non-crystalline In-Ga oxide of metal composition In:Ga = 1:2, Ga atom (neighbours O at 1.87, 1.96, 1.97 and 2.00 Å; H at 1.70 Å; nearest metal Ga at 3.04 Å; 1.7 Å from the defect) at an O vacancy holding one H (charge -1; as H on metal; the missing O was bonded to 3 In and 1 Ga; nearest metals Ga at 1.8 Å, In at 2.2 Å, In at 2.4 Å, In at 2.7 Å and Ga at 2.8 Å) | LAK ΔSCF on r2SCAN geometries (remark: not checked against measurements; a learned potential made the glass; metals trap two of the electrons, and in HSE06 such forms are almost never as stable as charge +1; includes a lasting rearrangement of the glass; without the cell's charged background, about 0.2 eV higher per unit of positive charge) | core-level Ga 2p binding-energy shift (relative to its element's mean in the defect-free film): 0.36 eV